Calculated properties

formula & space group & system & expt. & method & result \\
\hline
1T-HfSe2 & P-3m1 & - & density 7.46 g/cm³, a = 3.748 Å (CdI2 type) & PBE+D3(BJ) & crystallographic density Dx 7.690 g/cc; avg. NN distance rNN 2.666 angstrom; a-axis length 3.714 angstrom; lattice parameter c 6.082 angstrom; mean distance d_avg of the 3 nearest atoms from the Se site 2.666 angstrom \\
ZrMo5N6 & C2/m & - & - & PBE & crystallographic density Dx 8.629 g/cc; avg. NN distance rNN 2.141 angstrom; a-axis length 17.35 angstrom; cell parameter along the b axis 2.968 angstrom; lattice parameter c 5.105 angstrom; angle β between the conventional lattice vectors a and c 106.5 degrees \\
Sn2HfZrO6 & Fm-3m & - & - & PBEsol & crystallographic density Dx 7.200 g/cc; avg. NN distance rNN 2.221 angstrom; a-axis length 8.225 angstrom; mean distance d_avg of the 6 nearest atoms from the Zr site 2.066 angstrom \\
MgZn2O3 & P3m1, no. 156 & P3m1 ordered phase, 17% dissimilar pairs & - & PBE & crystallographic density Dx 4.575 g/cc; avg. NN distance rNN 1.996 angstrom; a-axis length 3.290 angstrom; lattice parameter c 15.73 angstrom \\